Calculated properties

Formula & Case & Functional & Remark & Result \\
\hline
BH$_2$_ads on tungsten (110) & - & rev-vdW-DF2 & - & d(B_ads–W_surf), shortest 2.17 Å; d(H_ads–W_surf), shortest 2.12 Å; B-H bond length of the adsorbed species 1.25 Å \\
a Si dangling bond (backed by three C) near the interface of SiO2 on 4H-SiC(11-20) & 0.8 Å into the 4H-SiC from interface 1 & TASK & one site in one model; the same calculation in HSE06 failed its lab check & U_eff (q = 0) 1.46 eV \\
InMe3 adsorbed on Ge(100)-(2×1), with one H on each dimer atom & coverage 0.78 per nm², intact & r²SCAN+rVV10 & at best metastable, as a reacted form is lower in r2SCAN+rVV10 & Bader net charge on the adsorbed molecule or its fragments -0.06 e; E$_{vac}$(after adsorption) − E$_{vac}$(before adsorption) 0.15 eV \\
a free-standing (001) film of 6 cation layers cut from polar orthorhombic (Pca21) HfO2 & polar axis c, with 1 × (F⁻ added on the positive face and H⁺ added on the negative face) per 26 Å² cell & HSE06 on r²SCAN+rVV10 geometries & not checked against measurements; sensitive to the arrangement of H; the k-mesh can miss a band edge & electron affinity (EA) based on the bulk conduction band edge, on the face with positive polarisation charge 1.35 eV; bulk-based EA of the negatively polarized surface 1.37 eV \\
Be and Zr co-doped wurtzite GaN (8.33% and 8.33% of cation sites, respectively) & 0 GPa, Ga$_{40}$Be$_4$Zr$_4$N$_{48}$ quasirandom supercell, single configuration & DFT-PBEsol & the same calculation in r2SCAN+rVV10 missed its lab check & ε∞ (E ⊥ c) 6.15; electronic contribution-only relative permittivity ε$_∞$,33, 3 ∥ c 6.39 \\
amorphous Ga-Zn-O with Ga:Zn = 2:1 & O vacancy holding one H (charge 0; as H on metal; the missing O was bonded to 3 Ga; nearest metals Ga at 1.7 Å, Ga at 1.9 Å, Ga at 2.2 Å, Zn at 3.1 Å and Ga at 3.1 Å) & HSE06 on r²SCAN geometries & not checked against measurements; a learned potential made the glass; this form is never the stable one in HSE06 & overall ESR hyperfine broadening from In, Ga and H nuclei (standard deviation σ) 100.9 mT; standard deviation of the full EPR spectrum due to In, Ga and H hyperfine splittings excluding the largest-contributing nucleus 17.8 mT; spin-density participation ratio normalised to a cell of about 170 atoms 0.035 \\
O vacancy with added H near the interface of orthorhombic Hf0.5Zr0.5O2(100) on amorphous SiO2 & offset 0.3 Å from interface no. 1 toward the interior of the orthorhombic Hf$_{0.5}$Zr$_{0.5}$O$_2$ & DFT-r2SCAN & one site in one model; the passivant doesn't stay bonded at the defect; includes a wider rearrangement of the stack; its depth differs with its charge; not checked against measurements & binding energy (positive if bound) relative to interstitial H 2.8 Å into the amorphous SiO2 (Fermi level at the VBM of orthorhombic Hf0.5Zr0.5O2) 0.72 eV; binding energy (positive if bound) relative to interstitial H 2.8 Å into the amorphous SiO2 (Fermi level at mid-gap of orthorhombic Hf0.5Zr0.5O2) 0.72 eV \\
P42/nmc tetragonal HfO$_2$, Mg on 3.12% of cation sites, compensating O vacancies on 1.56% of O sites & 0 GPa, Hf$_{31}$MgO$_{63}$ quasirandom supercell, single configuration & DFT-HSE06 & not checked against measurements; the tetragonal cell is distorted, and is tetragonal only on average & short lattice constant of the pseudocubic cell 5.064 Å; length of the middle pseudocubic axis 5.072 Å; longest cell edge in the pseudocubic setting 5.179 Å \\
amorphous indium gallium zinc oxide (In:Ga:Zn = 1:2:1 in atomic ratio) with interstitial hydrogen & q = -1, d(H–Ga) = 1.60 Å, d(H–In) = 2.08 Å, d$_{min}$(H···O) = 2.51 Å & DFT-r2SCAN & a learned potential made the glass; this method's wavenumbers just missed their lab check & harmonic ν$_{max}$ of H 1808 1/cm; Bader charge on H -0.43 e \\
bond cleavage in H$_2$O* yielding OH* and H* on the Mo/N-terminated (001) facet of β-phase Mo$_2$N & - & harmonic transition-state theory on RPBE//rev-vdW-DF2 & - & log₁₀ of the forward rate constant k$_f$ (s⁻¹) at 200 °C 7.6; log₁₀ of the forward rate constant k$_f$ (s⁻¹) at 300 °C 8.4; log₁₀ of the forward rate constant k$_f$ (s⁻¹) at 400 °C 9.1; log10 of the reverse rate coefficient in s⁻¹ per surface site at 300 °C, for unit coverages of the reacting species 3.8; log10 of the reactive sticking coefficient at 300 °C -4.3 \\
gas-phase reaction SnF2(OH)2 → SnF2(OH) + OH & - & PBE0-D3(BJ) & not checked against measurements & bond dissociation enthalpy, ΔH_298 347.5 kJ mol⁻¹; reaction entropy at a temperature of 298 K and a pressure of 1 bar 157 J/(mol K) \\
pair of neutral Na and Ga atoms in vacuum & head-on approach along the lowest potential curve found, at the stated c.m. energy & scalar-relativistic LDA & not checked against measurements & classical turning point at 1 eV 1.988 Å; classical turning point at 3 eV 1.754 Å; classical turning point at 10 eV 1.408 Å; classical turning point at 30 eV 1.127 Å; classical turning point at 100 eV 0.872 Å; classical turning point at 300 eV 0.654 Å \\